Computed values

the reaction AlF* + H* → Al* + HF* on Ir(111)
functional: harmonic transition-state theory on rev-vdW-DF2
remark: this method missed its lab check on barriers; a lower minimum lies just before the saddle; no saddle was found on the path
log10 of the forward rate constant in s⁻¹ (200 °C, per site at unit coverages): -11.8
log10 of the forward rate constant in s⁻¹ (300 °C, per site at unit coverages): -7.1
log10 of the forward rate constant in s⁻¹ (400 °C, per site at unit coverages): -3.8

CHCC(a) → CCC(a) + H(a) on CoAl(110)-Al/Co
functional: harmonic transition-state theory on RPBE//rev-vdW-DF2
remark: the program warned about an electronic state
log10 of the forward rate constant in s⁻¹ (200 °C): 7.1
log10 of the forward rate constant in s⁻¹ (300 °C): 8.1
log10 of the forward rate constant in s⁻¹ (400 °C): 8.9
log10 of the backward rate constant in s⁻¹ (300 °C, per site at unit coverages): 5.5

reaction Al(C2H5)(Cp)* → Al(C2H5)* + (Cp)* on Al/Rh-terminated RhAl(110)
functional: harmonic transition-state theory on optB88-vdW//rev-vdW-DF2
remark: the same calculation in rev-vdW-DF2 missed its lab check on barriers
log10 of the forward rate constant in s⁻¹ (200 °C): 11.1
log10 of the forward rate constant in s⁻¹ (300 °C): 11.5
log10 of the forward rate constant in s⁻¹ (400 °C): 11.8
log10 of the backward rate constant in s⁻¹ (300 °C, per site at unit coverages): 10.0

reaction Al(CH3CH(CH2)CH3)3* → Al(CH3CH(CH2)CH3)2* + CH3CH(CH2)CH3* on Al-terminated Al3Ta(110)
functional: harmonic transition-state theory on r²SCAN+rVV10//rev-vdW-DF2
remark: the same calculation in rev-vdW-DF2 missed its lab check on barriers
log10 of the forward rate constant in s⁻¹ (200 °C): 12.1
log10 of the forward rate constant in s⁻¹ (300 °C): 12.2
log10 of the forward rate constant in s⁻¹ (400 °C): 12.2
log10 of the backward rate constant in s⁻¹ (300 °C, per site at unit coverages): 9.0
log10 of the reaction probability per collision from the gas (300 °C): 0.0

C6* (chain) → CCCC* + C2* on Si-terminated NiSi2(111), chain-C6: a chain of bare carbon atoms
functional: harmonic transition-state theory on RPBE//rev-vdW-DF2
remark: the surface itself rearranges
log10 of the forward rate constant in s⁻¹ (200 °C): -4.5
log10 of the forward rate constant in s⁻¹ (300 °C): -1.2
log10 of the forward rate constant in s⁻¹ (400 °C): 1.1
log10 of the backward rate constant in s⁻¹ (300 °C, per site at unit coverages): 6.0

detachment of one carbon atom from a C4* star to form CCC* and C* on Al3Ti(110) with Al termination, star-C4: three bare carbon atoms around a fourth
functional: harmonic transition-state theory on RPBE//rev-vdW-DF2
log10 of the forward rate constant in s⁻¹ (200 °C): 5.6
log10 of the forward rate constant in s⁻¹ (300 °C): 7.0
log10 of the forward rate constant in s⁻¹ (400 °C): 8.0
log10 of the backward rate constant in s⁻¹ (300 °C, per site at unit coverages): -3.6

the reaction CH3C(CH2)(CH3)N* → CH3C(CH2)CH3* + N* on Mo(321)
functional: harmonic transition-state theory on rev-vdW-DF2
remark: this method missed its lab check on barriers
log10 of the forward rate constant in s⁻¹ (200 °C): 4.4
log10 of the forward rate constant in s⁻¹ (300 °C): 6.0
log10 of the forward rate constant in s⁻¹ (400 °C): 7.2
log10 of the backward rate constant in s⁻¹ (300 °C, per site at unit coverages): 3.3

reaction Ru(EtCp)2* → Ru(EtCp)* + (EtCp)* on Ru(0001) precovered with 1.3 (EtCp) per nm², 1.59 nm² of surface per periodic cell
functional: harmonic transition-state theory on RPBE//rev-vdW-DF2
remark: DFT didn't follow the whole path; may be too fast, as any rise to the separated fragments isn't counted; the reactant is unbound in this method, so this means little
log10 of the forward rate constant in s⁻¹ (200 °C): -2.8
log10 of the forward rate constant in s⁻¹ (300 °C): 0.0
log10 of the forward rate constant in s⁻¹ (400 °C): 1.9

the reaction Al(CH3CH(CH2)CH3)* → Al* + CH3CH(CH2)CH3* on Al-terminated RuAl(100)
functional: harmonic transition-state theory on optB88-vdW//rev-vdW-DF2
remark: the same calculation in rev-vdW-DF2 missed its lab check on barriers
log10 of the forward rate constant in s⁻¹ (200 °C): 12.0
log10 of the forward rate constant in s⁻¹ (300 °C): 12.1
log10 of the forward rate constant in s⁻¹ (400 °C): 12.1
log10 of the backward rate constant in s⁻¹ (300 °C, per site at unit coverages): 9.0

the reaction Ta(CH3O)(NH)* → Ta(CH3OH)N* on N-terminated ε-TaN(10-11)
functional: harmonic transition-state theory on r²SCAN+rVV10//rev-vdW-DF2
remark: the same calculation in rev-vdW-DF2 missed its lab check on barriers
log10 of the forward rate constant in s⁻¹ (200 °C): -8.8
log10 of the forward rate constant in s⁻¹ (300 °C): -5.1
log10 of the forward rate constant in s⁻¹ (400 °C): -2.5
log10 of the backward rate constant in s⁻¹ (300 °C): 7.3

the reaction Si2* → 2 Si* on Ni/Si-terminated NiSi(111)
functional: harmonic transition-state theory on optB88-vdW//rev-vdW-DF2
remark: the same calculation in rev-vdW-DF2 missed its lab check on barriers; an adsorbate's atoms are at most weakly bonded to each other; the barrier may be far too high, as the path may not begin at the reactant's lowest pose
log10 of the forward rate constant in s⁻¹ (200 °C): 5.6
log10 of the forward rate constant in s⁻¹ (300 °C): 6.8
log10 of the forward rate constant in s⁻¹ (400 °C): 7.6

SiH3Cl* dissociation into SiH2Cl* and H* on the Si-terminated (112) surface of tetragonal MoSi2 with 12.1 preadsorbed O atoms per nm², 1.24 nm² of surface per periodic cell
functional: harmonic transition-state theory on optB88-vdW//rev-vdW-DF2
remark: the same calculation in rev-vdW-DF2 missed its lab check on clean surfaces' barriers; the surface itself rearranges; the layer has a lower arrangement that the search missed; may include a further rebuilding of the surface
log10 of the forward rate constant in s⁻¹ (200 °C): -1.5
log10 of the forward rate constant in s⁻¹ (300 °C): 0.9
log10 of the forward rate constant in s⁻¹ (400 °C): 2.7
log10 of the backward rate constant in s⁻¹ (300 °C, per site at unit coverages): 1.1

CNC(CH3)NC* → CNC(CH2)NC* + H* on Rh(111) precovered with 9.9 O/nm², 1.01 nm² of surface per periodic cell
functional: harmonic transition-state theory on rev-vdW-DF2
remark: this method missed its lab check on clean surfaces' barriers; the layer rearranges into a higher form than its reference, and a lower one may exist; the search may have missed a lower arrangement of the layer
log10 of the forward rate constant in s⁻¹ (200 °C): -10.8
log10 of the forward rate constant in s⁻¹ (300 °C): -6.8
log10 of the forward rate constant in s⁻¹ (400 °C): -4.0
log10 of the backward rate constant in s⁻¹ (300 °C, per site at unit coverages): 3.0

reaction Al(Me-amd)(C2H5)2* → Al(Me-amd)(C2H5)* + C2H5* on Al-terminated θ-CuAl2(001), Me-amd: N,N'-dimethylacetamidinate
functional: harmonic transition-state theory on r²SCAN+rVV10//rev-vdW-DF2
remark: the same calculation in rev-vdW-DF2 missed its lab check on barriers; the saddle has no imaginary mode on a rigid slab
log10 of the forward rate constant in s⁻¹ (200 °C): 5.7
log10 of the forward rate constant in s⁻¹ (300 °C): 6.7
log10 of the forward rate constant in s⁻¹ (400 °C): 7.4
log10 of the backward rate constant in s⁻¹ (300 °C, per site at unit coverages): 5.9
log10 of the reaction probability per collision from the gas (300 °C): 0.0

C2H5* dissociation into CH3* and CH2* on W(110)
functional: harmonic transition-state theory on r²SCAN+rVV10//rev-vdW-DF2
remark: the same calculation in rev-vdW-DF2 missed its lab check on barriers
log10 of the forward rate constant in s⁻¹ (200 °C): 1.3
log10 of the forward rate constant in s⁻¹ (300 °C): 3.5
log10 of the forward rate constant in s⁻¹ (400 °C): 5.1
log10 of the backward rate constant in s⁻¹ (300 °C, per site at unit coverages): -4.3

CH2C(CH)OH(a) → CH2C(CH)O(a) + H(a) on the Ni(111) facet
functional: harmonic transition-state theory on optB88-vdW//rev-vdW-DF2
remark: the same calculation in rev-vdW-DF2 missed its lab check on barriers
log10 of the forward rate constant in s⁻¹ (200 °C): 4.4
log10 of the forward rate constant in s⁻¹ (300 °C): 5.9
log10 of the forward rate constant in s⁻¹ (400 °C): 7.0
log10 of the backward rate constant in s⁻¹ (300 °C, per site at unit coverages): 5.9

the reaction Hf(N(CH3)2)(NH)* → Hf(N(CH3)2)* + NH* on Hf/N-terminated HfN(100)
functional: harmonic transition-state theory on rev-vdW-DF2
remark: this method missed its lab check on barriers; the program warned about an electronic state
log10 of the forward rate constant in s⁻¹ (200 °C): -12.5
log10 of the forward rate constant in s⁻¹ (300 °C): -8.0
log10 of the forward rate constant in s⁻¹ (400 °C): -4.9
log10 of the backward rate constant in s⁻¹ (300 °C, per site at unit coverages): 11.8

reaction Al(CH3CH(CH2)CH3)3Cl* + Ti(N(CH3)2)2Cl* → Ti(CH3CH(CH2)CH3)(N(CH3)2)2Cl* + Al(CH3CH(CH2)CH3)2Cl* on Al-terminated γ-TiAl(110)
functional: harmonic transition-state theory on RPBE//rev-vdW-DF2
remark: may include the slab's own magnetism; a lower minimum lies just before the saddle
log10 of the forward rate constant in s⁻¹ (200 °C, per site at unit coverages): -9.7
log10 of the forward rate constant in s⁻¹ (300 °C, per site at unit coverages): -6.0
log10 of the forward rate constant in s⁻¹ (400 °C, per site at unit coverages): -3.3

surface reaction CHC(ads) → C2(ads) + H(ads) on Co/Si-terminated CoSi(100) with 13.7 Si adatoms per nm², 1.17 nm² of surface per periodic cell
functional: harmonic transition-state theory on r²SCAN+rVV10//rev-vdW-DF2
remark: the same calculation in rev-vdW-DF2 missed its lab check on clean surfaces' barriers; the slab's lower magnetic state isn't used
log10 of the forward rate constant in s⁻¹ (200 °C): -7.0
log10 of the forward rate constant in s⁻¹ (300 °C): -3.4
log10 of the forward rate constant in s⁻¹ (400 °C): -0.9

elementary step IrCl(CO)2* → IrCl(CO)* + CO* on Si-terminated IrSi(011) (b < a < c setting)
functional: harmonic transition-state theory on rev-vdW-DF2
remark: this method missed its lab check on barriers
log10 of the forward rate constant in s⁻¹ (200 °C): 5.7
log10 of the forward rate constant in s⁻¹ (300 °C): 6.8
log10 of the forward rate constant in s⁻¹ (400 °C): 7.6
log10 of the backward rate constant in s⁻¹ (300 °C, per site at unit coverages): 7.7

the reaction RuCl2(CO)3* + SiCl3* → RuCl(CO)3* + SiCl4* on Ru/Si-terminated CsCl-type RuSi(110)
functional: harmonic transition-state theory on RPBE//rev-vdW-DF2
remark: only an estimate, as no saddle converged; further bonds break past the saddle
log10 of the forward rate constant in s⁻¹ (200 °C, per site at unit coverages): 6.4
log10 of the forward rate constant in s⁻¹ (300 °C, per site at unit coverages): 7.6
log10 of the forward rate constant in s⁻¹ (400 °C, per site at unit coverages): 8.4
log10 of the backward rate constant in s⁻¹ (300 °C, per site at unit coverages): 10.5

SiI3OC(CH3)(CHC(CH3)(O))* → SiI2OC(CH3)(CHC(CH3)(O))* + I* on Si-terminated CoSi2(111)
functional: harmonic transition-state theory on rev-vdW-DF2
remark: this method missed its lab check on barriers; a lower, chelated state may have been missed
log10 of the forward rate constant in s⁻¹ (200 °C): 8.9
log10 of the forward rate constant in s⁻¹ (300 °C): 9.7
log10 of the forward rate constant in s⁻¹ (400 °C): 10.2

the reaction CH3C(C)CH2* → CH2C(C)CH2* + H* on Mo/N-terminated β-Mo2N(001)
functional: harmonic transition-state theory on optB88-vdW//rev-vdW-DF2
remark: the same calculation in rev-vdW-DF2 missed its lab check on barriers
log10 of the forward rate constant in s⁻¹ (200 °C): 9.4
log10 of the forward rate constant in s⁻¹ (300 °C): 9.9
log10 of the forward rate constant in s⁻¹ (400 °C): 10.3
log10 of the backward rate constant in s⁻¹ (300 °C, per site at unit coverages): 5.1

the reaction SiF2CH3* → SiFCH3* + F* on Si-terminated TaSi2(10-12)
functional: harmonic transition-state theory on r²SCAN+rVV10//rev-vdW-DF2
remark: the same calculation in rev-vdW-DF2 missed its lab check on barriers; the saddle has no imaginary mode on a rigid slab
log10 of the forward rate constant in s⁻¹ (200 °C): 9.0
log10 of the forward rate constant in s⁻¹ (300 °C): 9.8
log10 of the forward rate constant in s⁻¹ (400 °C): 10.3

the reaction CHCHCCHCH* → CHCHC* + C2H2* on Ni-terminated δ-Ni2Si(100) (axes b < a < c)
functional: harmonic transition-state theory on r²SCAN+rVV10//rev-vdW-DF2
remark: the same calculation in rev-vdW-DF2 missed its lab check on barriers
log10 of the forward rate constant in s⁻¹ (200 °C): -0.7
log10 of the forward rate constant in s⁻¹ (300 °C): 1.7
log10 of the forward rate constant in s⁻¹ (400 °C): 3.4
log10 of the backward rate constant in s⁻¹ (300 °C, per site at unit coverages): 4.2

SiH3SiH* dissociation to SiH3* + SiH* on Si-terminated TiSi2 (C54) (111)
functional: harmonic transition-state theory on optB88-vdW//rev-vdW-DF2
remark: the same calculation in rev-vdW-DF2 missed its lab check on barriers; the saddle has no imaginary mode on a rigid slab
log10 of the forward rate constant in s⁻¹ (200 °C): 6.6
log10 of the forward rate constant in s⁻¹ (300 °C): 7.4
log10 of the forward rate constant in s⁻¹ (400 °C): 8.0
log10 of the backward rate constant in s⁻¹ (300 °C, per site at unit coverages): 9.0

the reaction Co(acac)* + O* → Co(CH3C(O)CHC(CH2)O)* + OH* on Co(0001), acac: acetylacetonate
functional: harmonic transition-state theory on optB88-vdW//rev-vdW-DF2
remark: the same calculation in rev-vdW-DF2 missed its lab check on barriers; the barrier may be too low, as DFT didn't follow the whole path
log10 of the forward rate constant in s⁻¹ (200 °C, per site at unit coverages): 2.7
log10 of the forward rate constant in s⁻¹ (300 °C, per site at unit coverages): 4.4
log10 of the forward rate constant in s⁻¹ (400 °C, per site at unit coverages): 5.6
log10 of the backward rate constant in s⁻¹ (300 °C, per site at unit coverages): 4.7

SiClCH3(ads) → SiCH3(ads) + Cl(ads) on Si-terminated PtSi(011) (axes b < a < c)
functional: harmonic transition-state theory on r²SCAN+rVV10//rev-vdW-DF2
remark: the same calculation in rev-vdW-DF2 missed its lab check on barriers
log10 of the forward rate constant in s⁻¹ (200 °C): 10.2
log10 of the forward rate constant in s⁻¹ (300 °C): 10.6
log10 of the forward rate constant in s⁻¹ (400 °C): 10.9
log10 of the backward rate constant in s⁻¹ (300 °C, per site at unit coverages): 5.5

the reaction ScCpCl* → ScCl* + (Cp)* on Al/Sc-terminated Al3Sc(111)
functional: harmonic transition-state theory on RPBE//rev-vdW-DF2
remark: DFT didn't follow the whole path
log10 of the forward rate constant in s⁻¹ (200 °C): -8.1
log10 of the forward rate constant in s⁻¹ (300 °C): -4.4
log10 of the forward rate constant in s⁻¹ (400 °C): -1.9
log10 of the backward rate constant in s⁻¹ (300 °C, per site at unit coverages): 6.8

surface reaction MoI4* + H* → MoI3* + HI* on the Si-terminated Mo5Si3(110) surface
functional: harmonic transition-state theory on RPBE//rev-vdW-DF2
remark: only an estimate, as no saddle converged
log10 of the forward rate constant in s⁻¹ (200 °C, per site at unit coverages): -4.3
log10 of the forward rate constant in s⁻¹ (300 °C, per site at unit coverages): -1.3
log10 of the forward rate constant in s⁻¹ (400 °C, per site at unit coverages): 0.8
log10 of the backward rate constant in s⁻¹ (300 °C, per site at unit coverages): -2.8

the reaction Al(CH3CH(CH2)CH3)3Cl* → Al(CH3CH(CH2)CH3)2Cl* + CH3CH(CH2)CH3* on Al/Ni-terminated NiAl(110)
functional: harmonic transition-state theory on r²SCAN+rVV10//rev-vdW-DF2
remark: the same calculation in rev-vdW-DF2 missed its lab check on barriers; only an estimate, as no saddle converged
log10 of the forward rate constant in s⁻¹ (200 °C): 9.2
log10 of the forward rate constant in s⁻¹ (300 °C): 9.8
log10 of the forward rate constant in s⁻¹ (400 °C): 10.2
log10 of the backward rate constant in s⁻¹ (300 °C, per site at unit coverages): 2.8